DFT-PBEsol predicts that antisite disorder in VSi2 in P6222 (long-range order parameter 0.76, where 1 is ordered and 0 random) has a typical distance from V to the nearest V of 2.79 Å, a typical distance from V to the nearest Si of 2.46 Å and a typical distance from Si to the nearest Si of 2.46 Å.